Computed values

Task: estimate the DFT-r2SCAN result for SnAlNaTe2Se2 in C2, no. 5.
Answer: εs 9

Task: estimate the DFT-PBEsol result for NbAu3SeTe3 in R3m, no. 160.
Answer: elastic stiffness constant C13 21.93 GPa, elastic stiffness constant C33 57.54 GPa, elastic stiffness constant C44 20.37 GPa, Hill-averaged Poisson ratio 0.266, polycrystalline longitudinal sound velocity 2.655 km s⁻¹ and polycrystalline transverse sound velocity 1.499 km s⁻¹

Task: estimate the DFT-r2SCAN result for SrTlGaP2 in C2/m.
Answer: E_form -0.6 eV/atom

Q: What does HSE03 give for Al4FeMn3 in P4/mmm, no. 123 (ε_biax = +3% in the (110) plane) (remark: doubtful: it relaxed to a cell whose proportions differ from the given one's by over 8%)?
A: The density of states N(E) averaged over approximately EF ± 0.2 eV is 0.360 states/eV per atom, the spin polarization around the Fermi energy is -51.17 %, the highest spin moment of any atom is 4.101 μB, the strain energy Es is 10.94 meV atom⁻¹ and the half-trace of the in-plane stress tensor (compression negative) is 3.836 GPa.

Q: What does v2-sregTM give for SrTeO4 in P2/c, no. 13?
A: The electron band mass is 0.50 m_0.

Q: What does DFT-r2SCAN give for Al2AsSb in R3m, no. 160 (under uniaxial strain of -1% in the [11-20] direction) (remark: without LO-TO splitting)?
A: The top zone-centre optical mode is 362 cm⁻¹.

Q: What does DFT (LDA) give for ZrBi2BaO6 in R-3, no. 148?
A: The average volume per atom is 17 Å^3/atom.

Task: estimate the DFT-PBEsol result for AgCu4Y in F-43m, no. 216 (in the YPd4Ag lattice).
Answer: density of states N(E) averaged over approximately EF ± 0.2 eV 0.663 states/eV per atom, Drude plasma energy ħω_p averaged over directions 3.765 eV and ⟨ρλ⟩ (orientational average) 13.73 10⁻¹⁶ Ω m²

Task: estimate the PET-OMAD-S (machine-learned potential) result for MoVSi2C4 in P3m1, no. 156 (P = 4 GPa) (remark: without LO-TO splitting).
Answer: top zone-centre optical mode 867 cm⁻¹

Q: What does DFT-r2SCAN give for L12 Rh3Ta?
A: The lowest zone-center optical phonon frequency (negative if imaginary) is 125.5 cm⁻¹.

Q: What does DFT-HSE06 give for Ga4As3Bi in P-43m, no. 215?
A: The E_form is -0.3 eV/atom.

Q: What does DFT-PBEsol give for InGaAl2Sb4 in P3m1?
A: The average volume per atom is 30 Å^3/atom.

Q: What does DFT-PBEsol give for FeGa in P6/mmm?
A: The compression modulus is 141 GPa.

Q: What does DFT-r2SCAN give for Cd2BeSeTe2 in P3m1 (remark: without LO-TO splitting)?
A: The top zone-centre optical mode is 507 cm⁻¹.

Task: estimate the DFT-PBEsol result for SnCo in P21/m, no. 11 (remark: doubtful: it relaxed to a cell whose proportions differ from the given one's by over 8%; without LO-TO splitting).
Answer: top zone-centre optical mode 273 cm⁻¹

Task: estimate the DFT (LDA) result for Ag3Au in I4/mmm, no. 139 (-3% biaxial strain in (001), no Poisson relaxation).
Answer: density of states N(E) averaged over approximately EF ± 0.2 eV 0.255 states/eV per atom and ⟨vF⟩ 13.02 10⁵ m/s

Task: estimate the HSE12s result for SrAg2Te2 in P-3m1.
Answer: calculated direct band gap 1.798 eV

Q: What does PET-MAD-S 1.6 (machine-learned potential) give for PdV2N in P63/mmc, no. 194?
A: The Voigt–Reuss–Hill shear modulus is 65.60 GPa, the polycrystalline Young's modulus (Hill) is 179.2 GPa, the elastic stiffness constant C11 is 303.8 GPa, the elastic stiffness constant C12 is 131.3 GPa, the elastic stiffness constant C13 is 207.9 GPa and the elastic stiffness constant C33 is 357.8 GPa.

Task: estimate the DFT (LDA) result for Pd8Pt2NbTa in C2/m, no. 12.
Answer: density of states N(E) averaged over approximately EF ± 0.4 eV 0.677 states/eV per atom

Q: What does DFT-PBEsol give for Zn3Cd2Se5 in I-4m2, no. 119?
A: The lowest zone-center optical phonon frequency (negative if imaginary) is 37.58 cm⁻¹, the mean phonon thermal conductivity κph at a temperature of 300 K is 6.188 W/(m K), the phonon thermal conductivity perpendicular to the c-axis at room temperature is 6.848 W/(m K) and the average κL at room temperature (isotopically pure) is 6.322 W/(m K).

Q: What does DFT-r2SCAN give for MgAuCsTe2 in Cmme, no. 67 (ε_biax = -3% in the (010) plane) (remark: without LO-TO splitting)?
A: The top zone-centre optical mode is 295 cm⁻¹.

Q: What does PET-OMat-S (machine-learned potential) give for InHf2N in R3m, no. 160?
A: The lowest zone-center optical phonon frequency (negative if imaginary) is 76.11 cm⁻¹.

Task: estimate the DFT-PBEsol result for Li2Na2Cs4TeSe3 in Fmm2, no. 42 (remark: without LO-TO splitting).
Answer: top zone-centre optical mode 284 cm⁻¹

Task: estimate the PET-OMat-S (machine-learned potential) result for Ti4MoAl3 in I4/mmm.
Answer: lowest zone-center optical phonon frequency (negative if imaginary) 111.9 cm⁻¹